Within HSE12s, a neutral vacant W site (Va_W) (site 1 of 7) in Ta₃W₁₃ in Amm2 (supercell of 32 atoms) is found to have a density of states N(E) averaged over approximately EF ± 0.4 eV of 0.409 states/eV per atom.